First-principles data

Compound; System; Theory; Remark; Shortest Mo-Mo bond length at the adsorbate/surface interface [Å]; Shortest adsorbate-to-substrate Cl–Mo bond distance [Å]; Longest Mo-Cl bond length in the adsorbate [Å]
MoCl4* on CH3-precovered Mo(321), 7.2 CH3 nm⁻²; surface cell area 1.11 nm²; rev-vdW-DF2; "the layer rearranges into a higher form than its reference, and a lower one may exist; an adsorbed state may be short-lived; the search may have missed a lower arrangement of the layer"; 2.64; 2.42; 2.58